Simulation summary

transition-state theory on optB88-vdW//r²SCAN+rVV10 gives the reaction [C2H5O]* + HfCl4 → Cl* + [C2H5O]HfCl3 at a full inhibitor layer of ethanol (bound by EtOH + OH* → C2H5O* + H2O; 5.9 per nm²), less one molecule per cell, on amorphous HfO<sub>2</sub> surface with an OH density of 6.7 nm⁻² (in-plane cell area 1.19 nm², pressure of the gas 10 Pa) (remark: not checked against measurements; from a constrained structure, not a true saddle; one patch of a glass that a learned potential made; the top may be a constrained point on the way into the layer; with estimated vibrations) an Arrhenius activation energy of the reaction from the adsorbed state at 250 °C of 0.21 eV, a decadic logarithm of the rate coefficient in s⁻¹ for reaction out of the adsorbed state at 250 °C of 10.0 and a log10 γ (γ = reaction probability per collision) at 250 °C of -0.4.

transition-state theory on ωB97M-V//r²SCAN+rVV10 predicts that the reaction [C4H10O3P]* + Mo(cht)(CO)3 → [C4H10O3P]Mo(cht)(CO)2* + CO (Mo(cht)(CO)3 = tricarbonyl(cycloheptatriene)molybdenum) at a full inhibitor layer of butylphosphonic acid (bound by BuPO3H2 + OH* → PC4H10O3* + H2O; 3.4 per nm²), less one molecule per cell, on amorphous SiO<sub>2</sub> surface with an OH density of 4.1 nm⁻² (in-plane cell area 1.45 nm², pressure of the gas 10 Pa) (remark: not checked against measurements; an unconfirmed saddle; one patch of a glass that a learned potential made; the slab has a lower form; with estimated vibrations) has an Arrhenius activation energy of the reaction from the adsorbed state at 250 °C of 1.25 eV, a decadic logarithm of the rate coefficient in s⁻¹ for reaction out of the adsorbed state at 250 °C of 1.2, a log10 of the rate constant of the reverse reaction in s⁻¹ at 250 °C of 7.2 and a log10 γ (γ = reaction probability per collision) at 250 °C of -10.3.

transition-state theory on r²SCAN+rVV10 gives the reaction HfCp(NMe2)3 → C11H22HfN3* + H* (by C-H scission; HfCp(NMe2)3 = (cyclopentadienyl)tris(dimethylamido)hafnium) at a full inhibitor layer of hexafluoroacetylacetone (enol) (bound by Hhfac → C5HO2F6* + ½ H2; 2.5 per nm²), less one molecule per cell, on clean (0001) surface of ruthenium (in-plane cell area 1.57 nm², pressure of the gas 10 Pa) (remark: not checked against measurements; with estimated vibrations) an Arrhenius activation energy of the reaction from the adsorbed state at 250 °C of 0.97 eV, a log10 of the prefactor of the reaction from the adsorbed state in s⁻¹ at 250 °C of 13.1, a decadic logarithm of the rate coefficient in s⁻¹ for reaction out of the adsorbed state at 250 °C of 3.7 and a log10 γ (γ = reaction probability per collision) at 250 °C of 0.0.

transition-state theory on ωB97M-V//r²SCAN+rVV10 predicts that the reaction Ru(tmm)(CO)3 → Ru(tmm)(CO)2* + CO (Ru(tmm)(CO)3 = tricarbonyl(trimethylenemethane)ruthenium) at a full inhibitor layer of (dimethylamino)trimethylsilane (bound by SiMe3(NMe2) + H* → SiC3H9* + C2H7N; 2.7 per nm²) on amorphous Al<sub>2</sub>O<sub>3</sub> surface with an OH density of 7.2 nm⁻² (in-plane cell area 1.11 nm², pressure of the gas 10 Pa) (remark: not checked against measurements; a higher saddle may lie on the way; from a constrained structure, not a true saddle; one patch of a glass that a learned potential made; the slab has a lower form; with estimated vibrations) has an Arrhenius activation energy of the reaction from the adsorbed state at 250 °C of 2.81 eV, a decadic logarithm of the rate coefficient in s⁻¹ for reaction out of the adsorbed state at 250 °C of -13.7 and a log10 γ (γ = reaction probability per collision) at 250 °C of -25.5.